Calculated properties

HSE06 on r2SCAN geometries predicts that an O atom (bonded to 4 In; 3.24 Å from the defect) at an O vacancy (charge 0; the missing O was bonded to 3 In; nearest metals In at 1.6 Å, In at 1.9 Å, In at 2.3 Å, In at 3.3 Å and In at 3.5 Å) in amorphous In-Ga oxide (In:Ga = 2:1) (remark: such values missed their lab check; a learned potential made the glass) has a quadrupole coupling C_Q of ¹⁷O of 1.58 MHz.

HSE06 on r2SCAN geometries gives an O atom (bonded to 2 In, 1 Ga and 1 Zn; 3.05 Å from the defect) at interstitial H (charge -1; as a hydroxyl; nearest metals Zn at 2.4 Å, Zn at 2.5 Å, Ga at 2.5 Å, In at 2.8 Å and Ga at 3.0 Å) in amorphous In-Ga-Zn-O (In:Ga:Zn = 2:1:3) (remark: such values missed their lab check; a learned potential made the glass; metals trap two of the electrons, and in HSE06 such forms are almost never as stable as charge +1; includes a lasting rearrangement of the glass) a quadrupole coupling C_Q of ¹⁷O of 2.66 MHz.